Computed values

At the DFT (PBEsol) level, ordered RuNiSi0.5Ge1.5 [Pm, No. 6] shows an average Ru-site bond length (10 nearest neighbors) of 2.635 Å.
At the DFT (PBEsol) level, Ni2RuCoGe4 [Pm, No. 6] shows an average Ru-site bond length (10 nearest neighbors) of 2.621 Å.